rev-vdW-DF2 run on reaction Cu(hfac)(cod)* → Cu(cyclo[CCH2CH2CHCHCH2CH2CH])(hfac)* + H* on Al-terminated θ-CuAl2(001) precovered with 1.6 hfac per nm², 1.83 nm² cell, cod: 1,5-cyclooctadiene, hfac: hexafluoroacetylacetonate (remark: this method missed its lab check on clean surfaces' barriers; the barrier may be far too high, as the path may not begin at the reactant's lowest pose; the surface itself rearranges; the layer rearranges into a higher form than its reference, and a lower one may exist) finished: apparent activation energy relative to the gas-phase reactant = -0.85 eV
HSE06 ΔSCF on r2SCAN+rVV10 geometries run on hydroxylated α-Al2O3(0001), with 15.3 bridging OH per nm², surface O atom (bonded to H and 2 Al, and to Mg of the adsorbate; donating 2 H bonds to O; level with the adsorbate-free surface's top heavy atom; one of 3 alike) beside intact adsorbed MgCp2, coverage 0.73 per nm² (remark: its lab check passed, but had no case like this; partly dissociated, with a bond stretched by over 18%) finished: O 1s BE (vs. E_vac of the adsorbate-free surface, one-point calibration to experiment) = 535.75 eV, O 1s chemical shift referenced to the substrate's own O 1s line = 1.59 eV
r2SCAN+rVV10 run on β-Si3N4(10-10) with NH2 and NH coverages of 4.5 and 4.5 nm⁻², etch step (*N)2SiF2 + HF(g) + H2O(g) → (*N)SiF3 + *NH + H2O(g) (HF breaking the Si-N back bond, with H2O as the proton's relay; once the site has reacted with 1 HF), 1.32 nm² supercell finished: calculated electronic band gap of the thin slab prior to the step, with surface states included = 4.10 eV, calculated energy gap E_g of the thin slab with its surface states at the transition state = 4.27 eV, calculated E_g (thin slab with surface states, after the step, any gaseous product desorbed) = 4.18 eV
hybrid DFT (HSE06) run on tetragonal PbTiO3, S_O, at the 1b position with 1 titanium neighbors averaging 1.76 Å away, atoms exchanged with the elements in their pure form (remark: an unsure finite-size correction; not checked against measurements) finished: charge-state +6 formation energy (E_F at the VB maximum) = -0.22 eV
binary-encounter-Bethe (BEB) theory on G0W0 levels//ωB97X-D3(BJ) run on gaseous WF2, name: tungsten difluoride (remark: not checked against measurements; a ground state's spin is unsure) finished: 50 eV total electron ionisation (EI) cross-section = 7.16 Å², 70 eV total electron ionisation (EI) cross-section = 7.68 Å², 100 eV total electron ionisation (EI) cross-section = 7.67 Å², 200 eV total electron ionisation (EI) cross-section = 6.46 Å², 500 eV total electron ionisation (EI) cross-section = 4.03 Å², 1000 eV total electron ionisation (EI) cross-section = 2.51 Å²
r2SCAN with semicore states run on amorphous mixed oxide of indium, gallium and zinc in the atomic proportions 5:1:3, In atom (bonded to 5 O at 2.09 to 2.23 Å), undefected host, quenched structure no. 6 (remark: such values missed their lab check, which had only other elements; a learned potential made the glass) finished: ¹¹⁵In NMR quadrupolar coupling parameter C_Q = 267 MHz
r2SCAN+rVV10 run on isolated Ti atom on defective free-standing ML 1H-MoTe2 (one V_Te, upper Te sublayer), transition-state structure for through-plane migration across the sheet finished: z − z_mid, with z_mid the mid-plane of the sheet = -3.21 Å, electrons lost by Ti according to Bader charge analysis = 1.04 e, Ti magnetic moment (Hirshfeld) = 2.04 μ_B, net magnetic moment (spin) = 0.0 μ_B, shortest Ti-Te distance = 2.68 Å, shortest Ti-Mo distance = 3.07 Å
r2SCAN on HSE06 geometries run on 3C-SiC (F-43m), Ag on Si's site, 3C polytype, charge 0, spin 3/2, about Td symmetry, nucleus: Si with 4 C at 1.88 to 1.89 Å, 6.18 Å from the atom with the most spin, mean of 12 alike (remark: the isotropic part lacks core polarization) finished: ²⁹Si a_iso = -0.85 MHz, ²⁹Si dipolar hyperfine coupling T (A∥ = a_iso + 2T) = -0.36 MHz
hybrid DFT (HSE06) run on GaAs, (O_As–Va_As) defect complex, spin state with total moment 0 μB for defect charge +2 and 1 μB for defect charge +1, metastable form of the defect at charge +2 (remark: one charge is never the lowest (negative U)) finished: transition level ε(+1/+2) measured from the VBM = 0.44 eV, transition level ε(+1/+2) measured down from the CBM = 0.91 eV
ωB97M-V//r2SCAN+rVV10 run on α-cristobalite SiO2(101) with mixed OSiMe3/OH termination (2.4 and 2.4 nm⁻², respectively), etch step (*O)Si(CH3)3 + HF(g) + H2O(g) → *OH + H2O(g) + SiF(CH3)3(g) (HF breaking the last Si-O back bond, with H2O as the proton's relay), surface unit cell of 1.63 nm² (remark: not checked against measurements) finished: coadsorption energy of the two molecules before reaction (negative = bound) = -1.33 eV, ΔE_rxn (separated reactants → separated products) = -0.29 eV, reaction energy with products still adsorbed, relative to the separated reactants = -1.18 eV, combined desorption energy of the two gas-phase products = 0.90 eV
DFT (r2SCAN) run on W substituting for Ru at the Σ9 (221)[1-10] symmetric tilt grain boundary in CsCl-type RuAl, Ru substitutional site, 1.3 Å off the boundary plane, 1 solute/0.80 nm² (remark: not checked against measurements) finished: bulk-to-segregation-site energy difference for the solute, substitutional in bulk RuAl as reference (negative = exothermic segregation) = -0.95 eV
hybrid DFT (HSE06) run on fluorine incorporated in place of oxygen in the amorphous InGaZnO4 network, E_F = E_C, μ = ½E(F2) and ½E(O2), site with original d(O–Ga) = 1.82 Å, d(O–Zn) = 2.01 Å, d(O–In) = 2.11 Å (remark: a learned potential made the glass; not checked against measurements; one site in one model; includes a lasting rearrangement of the glass) finished: formation energy in charge state +1 = -0.70 eV
harmonic transition-state theory on RPBE//rev-vdW-DF2 run on the reaction HCHO* → CH2* + O* on Ru(0001) precovered with 2.5 acac per nm², 1.59 nm² cell, acac: acetylacetonate (remark: the barrier may be too high, as the path starts above the reactants' lowest state) finished: log₁₀ of the forward rate constant k_f (s⁻¹) at 200 °C = 4.0, log₁₀ of the forward rate constant k_f (s⁻¹) at 300 °C = 5.6, log₁₀ of the forward rate constant k_f (s⁻¹) at 400 °C = 6.8, log₁₀(k_−1/s⁻¹), reverse step, per site with θ = 1 for each reacting adsorbate, T = 300 °C = -4.1
hybrid DFT (HSE06) run on SiO2 on the polar faces of 4H-SiC (model 4), C atom (bonded to 1 C at 1.45 Å and 2 Si at 1.89 to 1.93 Å; 1.7 Å from the defect's centre; 1.5 Å into the 4H-SiC from the interface at the Si face (0001) of 4H-SiC) at a regular C-C bond with added 2 F (charge +1; spin moment 1 μB; 0.1 Å into the 4H-SiC from the interface at the Si face (0001) of 4H-SiC) in a stack (remark: one small model of the interface; the passivant doesn't stay bonded at the defect; a bond of the stack has broken; the named bond stays whole, and another breaks) finished: IAO partial charge on C in the ground state = -0.50 e
PBEsol on r2SCAN geometries run on RhAl (Pm-3m), Sc_Al (remark: not checked against measurements) finished: dissolution energy of Sc with elemental bulk Sc and Al as reference states = 0.08 eV
HSE06 ΔSCF on r2SCAN+rVV10 geometries run on AlN(0001) with a 3:4 ratio of adsorbed F to top-layer Al, surface Al atom (bonded to 3 N, and to O of the adsorbate; 1.9 Å below the adsorbate-free surface's top heavy atom; one of 2 alike) beside intact adsorbed acetic acid, coverage 1.00 × 10¹⁴ cm⁻² (remark: its lab check passed, but had no case like this; the slab has an unscreened polarization field; the slab's own field lowers the top's lines by roughly 0.55 eV against the substrate's; its calibration, in a metal, may not carry over; a bond of the surface opens) finished: Al 2p3/2 BE (vs. E_vac of the adsorbate-free surface, one-point calibration to experiment) = 80.50 eV
hybrid DFT (HSE06) run on interstitial H near the interface of SiO2 on relaxed Si0.25Ge0.75(001), d = 0.4 Å from interface 1 into Si0.25Ge0.75, q = +1: 2 Si neighbours, q = -1: 1 Si neighbours (remark: one site in one model; its rebonding leaves an atom further out short of a bond; this method missed its lab check; includes rebonding) finished: mass-weighted atomic displacement on charge capture or emission, ΔQ (+1/-1) = 7.3 amu^½ Å
rev-vdW-DF2 run on transition-state structure for Si diffusing into the Pt(111) slab, θ_Si = 2.1 atoms/nm², between the lowest surface minimum and the lowest subsurface minimum at depth ≤ 2.15 Å (remark: the saddle leads to a state with a displaced host atom) finished: maximum displacement of the host atoms = 1.67 Å, lattice distortion energy of the host = 2.63 eV
r2SCAN with semicore states run on amorphous gallium zinc oxide with an atomic Ga:Zn ratio of 2:1, O atom (bonded to 2 Ga and 1 Zn at 1.84 to 1.96 Å) (the higher in coupling of 2 such), undefected host, quenched structure no. 8 (remark: such values missed their lab check; a learned potential made the glass) finished: ¹⁷O C_Q = 5.60 MHz
PBEsol ΔSCF on r2SCAN+rVV10 geometries run on hydroxylated wurtzite ZnO(10-10) with 3.0 on-top OH, 3.0 μ-OH and 3.0 H2O per square nanometre, C atom (in C2H3O2; bonded to 3 H and C) of reacted acetic acid (split into C2H3O2 (on Zn) and H (on O)), coverage 0.75 × 10¹⁴ cm⁻² (remark: other products may be lower) finished: C 1s BE (vs. E_vac of the adsorbate-free surface, one-point calibration to experiment) = 290.07 eV
DFT (r2SCAN) run on amorphous mixed oxide of indium, gallium and zinc in the atomic proportions 2:1:3, Zn atom (bonded to 4 O; to 5 O without the defect; 2.50 Å from the defect) at an O vacancy holding one H (charge -1; as H on metal; the missing O was bonded to 1 Ga and 3 Zn; nearest metals Ga at 1.8 Å, Zn at 1.9 Å, Zn at 2.5 Å, Zn at 2.9 Å and Zn at 3.3 Å) (remark: such values missed their lab check; a learned potential made the glass; it may ionize in a larger cell; metals trap two of the electrons, and in HSE06 such forms are almost never as stable as charge +1) finished: ⁶⁷Zn NQCC (C_Q) = -16.5 MHz, asymmetry η_Q of the quadrupole coupling tensor = 0.40
hybrid DFT (HSE06) run on c-In2O3, (H_i–O_i) defect complex, spin state with total moment 1 μB for defect charge +2 and 0 μB for defect charge +1, metastable form of the defect at charge +1 (remark: the pair isn't bound at some charges) finished: mass-weighted structural difference ΔQ = (Σ m_i ΔR_i²)^½ between charge states +2 and +1 = 2.89 amu^½ Å, maximum ionic displacement between the +2 and +1 charge states = 0.30 Å
DFT (r2SCAN) run on S replacing Ni at the coincidence interface joining the Si-terminated (111) face of NiSi2 to the N-terminated (111) face of TiN, solute at an Ni site, 1.7 Å from the interface plane, 0.88 nm² of interface per solute atom, matching 7:12 surface unit cells, rotated 10.9°, TiN at -2.8% and -2.8% strain (remark: not checked against measurements; an idealized interface, with no sites tried inside the TiN) finished: bulk-to-segregation-site energy difference for the solute, substitutional in bulk NiSi2 as reference (negative = exothermic segregation) = -2.66 eV
r2SCAN+rVV10 on rescaled r2SCAN geometries run on TiAlN2 (I4_1/amd), B bound to the Ti vacancy, B neighboring 3 N, after a single Al hop from its own site to one normally held by Ti (remark: not checked against measurements; the lone vacancy reconstructs, with one Al atom moved from its own site to a site of Ti) finished: E_b of interstitial B to the vacancy (no ZPE, E_b > 0 for attraction) = 4.12 eV, energy released when the vacancy captures an interstitial B atom (positive if exothermic, with r²SCAN zero-point correction) = 4.13 eV
DFT-PBEsol run on Ni (Fm-3m), Ta migration by the vacancy mechanism, path: the lowest for long-range travel, on Ni's site, paired with a vacancy of Ni (remark: the same calculation in RPBE missed its lab check) finished: lowest principal value of the elastic dipole difference, saddle point minus orientation-averaged ground state (positive = expansive) = -2.2 eV, intermediate principal value of the saddle-point elastic dipole tensor relative to the orientation-averaged ground state (positive = expansive) = 1.2 eV, ΔP_max, largest principal elastic dipole of the transition state after subtracting the orientation-averaged ground-state dipole (positive for dilatation of the crystal) = 9.1 eV
PBEsol on HSE06 geometries run on Ge, Zn_i, at the measured lattice, charge +1, spin 1/2, about Td symmetry, nucleus: Ge with 4 Ge at 2.44 to 2.45 Å, 4.71 Å from the atom with the most spin, mean of 12 alike (remark: probably depends on the cell's size; the isotropic part lacks core polarization) finished: isotropic ⁷³Ge hyperfine constant = -3.19 MHz, anisotropic ⁷³Ge hyperfine coupling constant b (A∥ = a + 2b) = -0.32 MHz
LAK on r2SCAN geometries run on GaN (space group P6_3mc) doped with 6.1×10²⁰ cm⁻³ of Pb replacing 1.39% of the Ga atoms, neutral dopants in a periodic supercell, undoped r2SCAN lattice parameters, without SOC (remark: not checked against measurements; one dopant per cell can't show mixed charge states) finished: host-band free-carrier count per dopant = 0.00
DFT (r2SCAN) run on beta-Ga2O3 (C2/m), Ge on Ga's site next to interstitial O, charge +1, at a 6-fold site of Ga and a 3-fold site of O, C1 symmetry, local vibrational mode: the only one, mainly a stretch of O-O (remark: its lab check passed, but had no case like this) finished: change in harmonic vibrational frequency upon ¹⁸O labeling of the ¹⁶O atom of the defect = -31.6 cm-1, Δω_harm (¹⁶O → ¹⁸O, one O at 1.43 Å from the defect O) = -26.2 cm-1
optB88-vdW//rev-vdW-DF2 run on BH3* → BH2* + H* on Mo(321) precovered with 3.6 N(CH3)2/nm², 1.11 nm² surface supercell (remark: the same calculation in rev-vdW-DF2 missed its lab check on clean surfaces' barriers; any barrier to entering the layer is left out) finished: apparent activation energy relative to the gas-phase reactant = -2.40 eV
DFT (r2SCAN) run on amorphous gallium zinc oxide with an atomic Ga:Zn ratio of 1:5, O atom (bonded to 1 Ga and 3 Zn; to 1 Ga and 2 Zn without the defect; 3.00 Å from the defect) at an O vacancy holding two H (charge 0; as two H on metals; the missing O was bonded to 4 Zn; nearest metals Zn at 1.6 Å, Zn at 2.1 Å, Zn at 2.1 Å, Zn at 2.7 Å and Zn at 3.5 Å) (remark: such values missed their lab check; a learned potential made the glass; includes a lasting rearrangement of the glass; the sign means little, as η is near 1) finished: ¹⁷O C_Q = 2.64 MHz, asymmetry η_Q of the quadrupole coupling tensor = 0.94
RPBE//rev-vdW-DF2 run on surface reaction O2(ad) → 2 O(ad) on Ir(111) with coadsorbed acetylacetonate (acac) at 3.1 nm⁻², 1.61 nm² cell, acac: acetylacetonate (remark: the layer has a lower arrangement that the search missed; counts from the reactant's rearranged layer; the search may have missed a lower arrangement of the layer; any barrier to entering the layer is left out) finished: apparent activation energy relative to the gas-phase reactant = -0.21 eV
harmonic transition-state theory on rev-vdW-DF2 run on reaction SiI* + H* → HI* + Si* on Si-terminated NiSi2(111) precovered with 15.6 Si per nm², 1.15 nm² surface supercell (remark: this method missed its lab check on clean surfaces' barriers; the surface itself rearranges; no saddle, and the path may rise further) finished: 200 °C forward rate constant per site at unit coverages, log10(k/s⁻¹) = -4.2, 300 °C forward rate constant per site at unit coverages, log10(k/s⁻¹) = -1.2, 400 °C forward rate constant per site at unit coverages, log10(k/s⁻¹) = 0.9